Simulation summary

Tl$_2$NdTbS$_4$ (space group No. 10)
functional: r²SCAN+rVV10
E$_{form}$: -1.70 eV/atom

Au$_3$GaAl$_2$ (space group No. 11)
functional: r2SCAN meta-GGA
color coordinate L*: 83
a*: 0.00
color parameter b*: -1
CIELAB chroma C*: 1

Li3Sr3La5O12 (space group Pm)
functional: r²SCAN shifted to the HSE06 gap
long-wavelength refractive index: 1.97
ion-clamped dielectric constant: 3.89
n at 589 nm: 2.01
zero-frequency electronic birefringence Δn(0): 0.036
optical birefringence at 589 nm: 0.038
Abbe number V$_d$: 37

MnPd$_3$Al$_2$ (space group No. 123)
functional: r2SCAN meta-GGA
ρλ figure of merit along the worst transport axis: 33.5 ×10⁻¹⁶ Ω m²

YIrGa6 (space group P4/mmm)
functional: r2SCAN meta-GGA
⟨V$_{Bader}$⟩(Y): 17.3 Å³
⟨V$_{Bader}$⟩(Ir): 22.9 Å³
⟨V$_{Bader}$⟩(Ga): 17.6 Å³

U$_2$H$_2$I$_3$Br (space group No. 156)
functional: r²SCAN+rVV10
n-type DOS effective mass: 1.2 m_e
effective DOS N$_c$ (T = 300 K): 3.4e+19 cm^-3
CB1–CB2 separation within the CBM spin channel: 0.09 eV
separation between E$_c$↑ and E$_c$↓: 0.00 eV
valence-band hole effective mass: 9.6 m_e
hole DOS mass m$_{dh}$: 6.8 m_e

Ag$_2$BeSnSe$_4$ (space group No. 121)
functional: r²SCAN+rVV10
pressure derivative of the band gap: 21.7 meV/GPa
theoretical volumetric deformation potential of the energy gap: -1.29 eV
theoretical direct band gap deformation potential ∂E$_g$,dir/∂ln V: -1.29 eV
bulk modulus: 59.2 GPa

Eu$_2$SiO$_4$(CO$_3$) (space group No. 2)
functional: HSE06 hybrid DFT
theoretical minimum vertical gap between the valence and conduction bands: 2.93 eV

Ni2RuRh2 (space group P-3m1)
functional: r2SCAN meta-GGA
ρλ figure of merit along the worst transport axis: 12.8 ×10⁻¹⁶ Ω m²

Rb$_2$CmTe$_3$O$_{12}$ (space group No. 12)
functional: r2SCAN meta-GGA
spacing between the uppermost valence band and the next one of like spin: 0.30 eV

Sr2MgZn3Ge4 (space group P-4m2)
functional: r2SCAN meta-GGA
average volume per atom: 20.9 Å3/atom

Pd$_2$CrTe$_6$ (space group No. 12)
functional: r²SCAN+rVV10
electric field gradient (EFG) V$_{zz}$ at palladium nuclei: -1.58 ×10²¹ V/m²
(V$_{xx}$ − V$_{yy}$)/V$_{zz}$ at the Pd site: 0.99
abs(C$_Q$) for Pd: 25.2 MHz
max. NQR freq. (Pd): 6.68 MHz
electric field gradient (EFG) V$_{zz}$ at chromium nuclei: 0.95 ×10²¹ V/m²
(V$_{xx}$ − V$_{yy}$)/V$_{zz}$ at the Cr site: 0.09

HfV$_2$F$_8$ (space group No. 12)
functional: r²SCAN+U
spacing between the uppermost valence band and the next one of like spin: 0.01 eV

V$_9$Au$_2$Al (space group No. 47)
functional: r2SCAN meta-GGA
Fermi-level DOS including spin-orbit effects: 0.99 per eV per atom

Hf$_2$TiAuN (space group No. 123)
functional: r2SCAN meta-GGA
K$_0$: 186 GPa

Rb$_4$OI$_2$ (space group No. 139)
functional: r²SCAN+rVV10 shifted to the HSE06 gap
theoretical offset of the absorption onset above the band gap: 0.61 eV
absorption threshold for vertical transitions at α = 10 μm⁻¹: 4.98 eV
direct optical absorption coefficient α at λ = 589 nm: 0.39 per μm
ideal PCE at 0.5 μm absorber thickness (direct transitions only): 10.9 %

LiCuNpS$_3$ (space group No. 63)
functional: r2SCAN meta-GGA
⟨V$_{Bader}$⟩(Li): 4.6 Å³
⟨V$_{Bader}$⟩(Cu): 12.8 Å³
⟨V$_{Bader}$⟩(Np): 18.7 Å³
⟨V$_{Bader}$⟩(S): 28.4 Å³

GdInI$_6$ (space group No. 5)
functional: r²SCAN+rVV10
mean Bader charge on gadolinium atoms: 1.88 e
mean Bader charge on indium atoms: 1.23 e
mean Bader charge on iodine atoms: -0.52 e

C$_7$H$_8$BrNO$_2$S (space group No. 14)
functional: r²SCAN+rVV10
electron effective mass m$_e$* along the b direction: 1.7 m_e

KBa2AcS4 (space group P2/m)
functional: r²SCAN+rVV10
average volume per atom: 31.2 Å3/atom

C$_4$H$_{10}$Cl$_2$N$_6$O$_4$Zn (space group No. 14)
functional: r²SCAN+rVV10
N–H nearest-neighbor distance: 1.01 angstrom
C–O nearest-neighbor distance: 1.25 angstrom
Zn–O nearest-neighbor distance: 2.03 angstrom
H–Cl nearest-neighbor distance: 2.23 angstrom

Sr$_2$PdGa$_3$Ge$_4$ (space group No. 115)
functional: r2SCAN meta-GGA
bare Drude plasma energy: 4.43 eV
smallest eigenvalue of the unscreened plasma frequency tensor: 1.25 eV
lowest plasmon energy: 13.51 eV
plasmonic FOM (−Re ε/Im ε) at 633 nm: 0.02
fraction of incident sunlight absorbed by an opaque specimen: 38 %
visible light transmittance of a 10 nm film: 24 %

TaFeGa (space group No. 74)
functional: r2SCAN meta-GGA
remark: metallic, and in good metals electrons carry most of the heat
K/G: 1.58
longitudinal speed of sound: 5.40 km s⁻¹
transverse sound velocity: 3.17 km s⁻¹
Debye sound velocity v$_D$: 3.51 km s⁻¹
characteristic Debye temperature Θ: 432 K
lower limit of lattice thermal conductivity: 1.1 W m⁻¹ K⁻¹

NbNi$_4$Cu (space group No. 216)
functional: r2SCAN meta-GGA
reflection dip wavelength λ$_{dip}$: 550 nm
R at the reflectance dip: 55 %